At the PBEsol ΔSCF on r2SCAN+rVV10 geometries level, a surface Si atom (bonded to 3 O, and to O of the adsorbate; 1.5 Å below the adsorbate-free surface's top heavy atom) beside reacted tBuCOOH (split into C5H9O2 (on Si) and H (on O)) on dehydrated amorphous SiO2 with strained, exposed Si sites and 1.4 free OH/nm² (coverage 0.69 per nm²) (remark: its lab check passed, but had no case like this; one small patch, and a learned potential made the glass; the surface is metastable, as it has a lower form; other products may be lower) shows an E_B(Si 2p3/2) (adsorbate-free surface E_vac = 0, calibrated to one experimental line) of 108.86 eV and a Si 2p3/2 binding energy shift relative to the substrate peak of 0.29 eV.
At the PBEsol ΔSCF on r2SCAN+rVV10 geometries level, a surface Si atom (bonded to H and 3 Si; 0.9 Å below the adsorbate-free surface's top heavy atom) beside reacted F2 (split into 2 × F (on Si)) on Si(111), with one H on each top Si atom (coverage 0.87 per nm²) (remark: other products may be lower) shows an E_B(Si 2p3/2) (adsorbate-free surface E_vac = 0, calibrated to one experimental line) of 104.16 eV and a Si 2p3/2 binding energy shift relative to the substrate peak of 0.04 eV.